With PET-OMat-S (machine-learned potential), we obtain for tetragonal AgTa2Sb3 (space group P-4m2) (remark: without LO-TO splitting) a highest Γ-point phonon frequency of 197 cm-1.
With DFT-LDA, we obtain for tetragonal TiCrC2 (space group P4/mmm) (remark: not the ground state; doubtful; without LO-TO splitting) a highest Γ-point phonon frequency of 746 cm-1.
Calculations on hcp La (space group P63/mmc) with DFT-LDA (remark: without LO-TO splitting) yield a highest Γ-point phonon frequency of 87 cm-1.
With Stillinger-Weber (force field), we obtain for Cd2SSe (space group R3m) (-2% biaxial strain in the (0001) plane) (remark: without LO-TO splitting) a highest Γ-point phonon frequency of 372 cm-1.
Calculations on tetragonal W2PtAl5 (space group P4/mmm) with PET-OMat-S (machine-learned potential) (remark: without LO-TO splitting) yield a highest Γ-point phonon frequency of 347 cm-1.
With MACE-MPA-0 (machine-learned potential), we obtain for rhombohedral Mg2HgZn2O5 (space group R3m) (remark: without LO-TO splitting) a highest Γ-point phonon frequency of 586 cm-1.
Calculations on orthorhombic AlW2 (space group Fmmm) with EAM (force field) (remark: doubtful: it relaxed to a cell whose proportions differ from the given one's by over 8%; without LO-TO splitting) yield a highest Γ-point phonon frequency of 263 cm-1.
With SevenNet-l3i5+D3(BJ) (machine-learned potential), we obtain for tetragonal PbSnO2 (space group P4mm) (remark: without LO-TO splitting) a highest Γ-point phonon frequency of 426 cm-1.